Computed values

Q: What does PBEsol on HSE06 geometries give for a vacant zirconium site (VZr) in baddeleyite (ZrO₂) (charge -1, spin 1/2, about C1 symmetry, nucleus: Zr with 7 O at 2.04 to 2.39 Å, 3.34 Å from the atom with the most spin) (remark: the state is in doubt)?
A: The quadrupole coupling eQVzz/h of ⁹¹Zr is -42.2 MHz and the net spin on the atom (in its Voronoi cell) is -0.001 electrons.